Formula & System & Functional & Remark & Φ$_n$(top interface) − Φ$_n$(stoichiometric top interface) [eV] \\
\hline
short-circuited Pt(111)/Hf$_{0.5}$Zr$_{0.5}$O$_2$(111)/Pt(111) capacitor with the film in the ferroelectric Pca2_1 phase & 6 cation planes thick, ordered alloy, fcc Pt strained to fit the film, abrupt single-domain model, polarization counted from cubic fluorite, with Nb in place of all the outermost cations and 1/2 O added for each outermost cation at its top interface, polarized toward the top interface & PBEsol on r2SCAN+rVV10 geometries & not checked against measurements; an electrode reconstructed; rough, as the potential in the film isn't linear; the film became distorted at an interface; an electrode reconstructed in the reference capacitor & -0.41 \\
short-circuited Ru(0001)/Pca2_1-Hf$_{0.5}$Zr$_{0.5}$O$_2$(111)/Ru(0001) heterostructure & 6 cation planes thick, ordered alloy, hcp Ru strained to fit the film, abrupt single-domain model, polarization counted from cubic fluorite, with Ge in place of all the outermost cations at its top interface, polarized toward the top interface & PBEsol on r2SCAN+rVV10 geometries & not checked against measurements; the film became distorted at an interface & 0.25 \\
short-circuited W(110)/Pca2_1-Hf$_{0.5}$Zr$_{0.5}$O$_2$(001)/W(110) heterostructure & 8 cation planes thick, ordered alloy, bcc W strained to fit the film, abrupt single-domain model, polarization counted from cubic fluorite, with Mo in place of all the outermost cations and 1 O added for each outermost cation at its top interface, polarized toward the top interface & LDA on r2SCAN+rVV10 geometries & not checked against measurements & 0.15 \\
short-circuited Mo(110)/Pca2_1-Hf$_{0.5}$Zr$_{0.5}$O$_2$(001)/Mo(110) heterostructure & 8 cation planes thick, ordered alloy, bcc Mo strained to fit the film, abrupt single-domain model, polarization counted from cubic fluorite, with Nb in place of all the outermost cations and 1/2 O added for each outermost cation at its top interface, polarized toward the top interface & r2SCAN+rVV10 & not checked against measurements & 0.26 \\
short-circuited Rh(111)/Hf$_{0.5}$Zr$_{0.5}$O$_2$(111)/Rh(111) capacitor with the film in the ferroelectric Pca2_1 phase & 6 cation planes thick, ordered alloy, fcc Rh strained to fit the film, abrupt single-domain model, polarization counted from cubic fluorite, with 1/2 F added for each outermost cation at its top interface, polarized toward the top interface & r2SCAN+rVV10 & not checked against measurements; rough, as the potential in the film isn't linear; the film became distorted at an interface & 0.35 \\
short-circuited Ru(0001)/Pca2_1-HfO$_2$(111)/Ru(0001) heterostructure & 6 cation planes thick, hcp Ru strained to fit the film, abrupt single-domain model, polarization counted from cubic fluorite, with 1/2 H added for each outermost cation at its top interface, polarized away from the top interface & RPBE on r2SCAN+rVV10 geometries & not checked against measurements & 0.14 \\
a shorted capacitor of polar (Pca21) Hf0.5Zr0.5O2 (001) between O-ended IrO2(100) electrodes & 8 cation planes thick, ordered alloy, rutile IrO2 strained to fit the film, abrupt single-domain model, polarization counted from cubic fluorite, with 1/2 N added for each outermost cation at its top interface, polarized toward the top interface & r2SCAN+rVV10 & not checked against measurements; the reference film became distorted at an interface & 0.93 \\
capacitor stack at 0 V (film: wurtzite AlN (0001), both electrodes: Ru (0001)) & 8 cation planes thick, hcp Ru strained to fit the film, abrupt single-domain model, with 1/3 N added for each outermost cation at its top interface, polarized toward the top interface & RPBE on r2SCAN+rVV10 geometries & not checked against measurements; sensitive to the k-mesh in the reference capacitor & -0.20 \\
wurtzite-phase AlN (0001) layer between two grounded Ti-terminated TiN (111) contacts & 8 cation planes thick, rock-salt TiN strained to fit the film, abrupt single-domain model, with 2/3 N added for each outermost cation at its top interface, polarized toward the top interface & r2SCAN+rVV10 & not checked against measurements; sensitive to spin in the reference capacitor & 0.46 \\